DFT results

| Formula | Symmetry | Case | Functional | Remark | Result |
|---|---|---|---|---|---|
| ordered Hf0.5Zr0.5O2 | No. 65 | interstitial Ta atom (Ta_i), using elemental reference phases for the atomic chemical potentials | HSE06 hybrid DFT | a lower state may be missing; a hybrid suits this metal reservoir poorly; not checked against measurements | energy of formation for net charge -3 with the electron chemical potential at the VBM 19.84 eV |
| F-covered Si(111) with one adatom bound to each topmost Si | - | etch step (*Si)SiF3 + H2O(g) → *SiH + SiF3(OH)(g) (H2O breaking the last Si-Si back bond; once the site has reacted with 2 F2), cell area 1.15 nm² | r2SCAN+rVV10 | an adsorbed atom starts beneath the surface; its k-points omit Γ, so the gap may be too wide; may include the relief of strain in an etched pit; other bonds change too | position of the slab's highest occupied electronic level after the step and loss of any gaseous product (vacuum level set to zero) -6.88 eV; slab LUMO energy vs. vacuum after reaction, with any gas-phase product removed -5.41 eV |
| clean (0001) face of Al2O3 in the alpha phase | - | surface Al atom (bonded to 3 O, and to F of the adsorbate; 0.2 Å above the adsorbate-free surface's top heavy atom) beside intact adsorbed hexafluorobutadiene, adsorbed at a surface density of 0.73 × 10¹⁴ per cm² | r2SCAN+rVV10 | - | Al-O bond length (min) 1.70 Å; maximum Al–O bond length 1.71 Å; Al–F bond length to the adsorbate 1.92 Å |
| fivefold-coordinated site on GaF3(01-12) | - | reaction Ga* + 3 F* + 2 Si(CH3)3(OCH3)(g) → Ga vacancy + GaF(OCH3)2(g) + 2 SiF(CH3)3(g) at a top Ga atom (originally bonded to 5 F), 2.01 nm² supercell | RPBE//r2SCAN+rVV10 | r2SCAN+rVV10 missed its lab check on which materials etch | overall ΔE per removed atom 1.62 eV |
| substrate-free HfO2 film with a thickness of 8 cation layers, cut parallel to the (001) plane of the polar Pca21 crystal | - | polar axis ∥ c, H2O coverage of 2 per 26 Å² cell on each face, face signs from as-cut P | r2SCAN on r2SCAN+rVV10 geometries | the same calculation in r2SCAN+rVV10 missed its lab check; the film left that phase as it relaxed, and what it became depends on the search; rough, as the bare film leaves this phase | mean H2O uptake energy per molecule, relative to the adsorbate-free film (negative if downhill) -1.407 eV |
| amorphous In-Zn oxide (In:Zn = 1:1) | - | In atom (bonded to 5 O; 2.59 Å from the defect) at interstitial H (charge -1; as a hydroxyl; nearest metals Zn at 2.4 Å, Zn at 2.5 Å, In at 2.5 Å, In at 2.6 Å and In at 2.7 Å) | LAK on r2SCAN geometries | such values missed their lab check, which had only other elements; a learned potential made the glass; it may ionize in a larger cell; metals trap two of the electrons, and in HSE06 such forms are almost never as stable as charge +1; includes a lasting rearrangement of the glass | C_Q(¹¹⁵In) -131 MHz |
| gaseous NbO(OMe)3 | - | name: trimethoxooxoniobium | binary-encounter-Bethe (BEB) theory on Hartree-Fock orbitals with an ωB97M-V threshold | not checked against measurements; Hartree-Fock's electronic state may differ from DFT's | Maxwellian electron-impact ionization rate coefficient at Te = 2 eV 1.8e-16 m³/s; Maxwellian electron-impact ionization rate coefficient at Te = 3 eV 1.9e-15 m³/s; Maxwellian electron-impact ionization rate coefficient at Te = 5 eV 1.6e-14 m³/s; Maxwellian electron-impact ionization rate coefficient at Te = 10 eV 9.7e-14 m³/s |
| HF-mediated Sc–O bond scission in the Sc2O3 model cluster Sc(OH)2(H2O)-OSc(OH)2(H2O) in water | - | 3 additional explicit H₂O, etchant at 1 mol L⁻¹, path starting with binding of the new group at the metal center | ωB97M-V/SMD//B3LYP-D4 | this method missed its lab check; includes the metal's uptake of water; the metal may hold too few waters; forms with a further bridge, which can be much lower, were left out | relative electronic energy of the pre-reactive complex (separated reactants set to zero) -161.5 kJ/mol; relative electronic energy of TS1 (Sc–F bond forming, separated reactants = 0) -139.8 kJ/mol; Eel(INT1, bond intact, new non-water group on the metal) − Eel(separated reactants) -207.7 kJ/mol; electronic energy of the second saddle point (2 H transferred) relative to the separated-reactant asymptote -139.8 kJ/mol; electronic energy of IM2 (uncleaved, with a new non-water group attached to the metal) relative to the sum of the isolated reactant energies -166.9 kJ/mol; electronic energy of the third transition state (Sc–O bond breaking) with respect to the separated reactants -153.3 kJ/mol |
| body-centered cubic vanadium | - | structure optimized with r2SCAN | r2SCAN + Boltzmann transport with a constant mean free path | this method missed its lab check | ordinary RH (295 K, B → 0) 0.692 ×10⁻¹⁰ m³/C |
| underdense amorphous InGaZnO4 of density 4.75 g/cm³ | - | In atom (bonded to 4 O; 3.59 Å from the defect) at an O vacancy holding one H (charge +1; as H on metal; the missing O was bonded to 2 In and 1 Ga; nearest metals Ga at 1.7 Å, In at 2.1 Å, Zn at 3.3 Å, In at 3.4 Å and In at 3.6 Å) | r2SCAN meta-GGA | not checked against measurements; a learned potential made the glass; includes a lasting rearrangement of the glass; without the cell's charged background, about 0.2 eV higher per unit of positive charge; with the core hole its sign may differ | initial-state In 1s core-level binding energy shift relative to the In average in the defect-free film -0.11 eV; defect-induced initial-state shift in the In 1s binding energy of the same atom 0.03 eV |
| gallium phosphide (GaP) | No. 216 | aluminum replacing gallium at the intrinsic stacking fault on the (111) plane, net charge 0 e | r2SCAN (VASP) | - | defect relaxation volume away from the fault, in the bulk-like region 0.1 Å3 |
| wurtzite AlN with Ca on 16.7% of the cation sites and Zr on 16.7% of the cation sites | - | (0001) film at -2% biaxial strain, one quasi-random Al32Ca8Zr8N48 cell, single domain | DFT (PBEsol) | not checked against measurements | piezoelectric modulus e33 1.43 C/m²; piezoelectric modulus e31 -0.86 C/m²; piezoelectric modulus e15 -0.52 C/m²; e31,f -1.57 C/m² |